First-principles data

Task: estimate the OFR2 result for NiSi (Pmmn).
Answer: density of states within about 0.4 eV of the Fermi level 0.278 states/eV per atom

Task: estimate the r2SCAN+SOC result for a neutral Sb interstitial in scandium monoantimonide (ScSb) (P6₃/mmc) (32-atom simulation cell).
Answer: density of states within about 0.4 eV of the Fermi level 0.280 states/eV per atom